Calculated properties

[PBEsol] aluminum nitride (AlN): shear modulus (VRH average) = 119.8 GPa, VRH Young's modulus = 300.2 GPa, elastic stiffness coefficient c11 = 381.4 GPa, elastic stiffness coefficient c12 = 137.7 GPa, elastic stiffness coefficient c13 = 107.4 GPa [observed: shear modulus 131 GPa (ceramic, average over several tests, plate impact tests), Young's modulus 345 GPa (hexagonal), C11 410 GPa, C12 148.5 GPa (single crystal, ultrasonic pulse-echo), C13 98.9 GPa (single crystal, ultrasonic pulse-echo)]
[PBEsol] MoSi2-type AlAu₂: lattice parameter a = 3.327 Å, mass density = 14.30 g/cm³, mean nearest-neighbor separation = 2.728 Å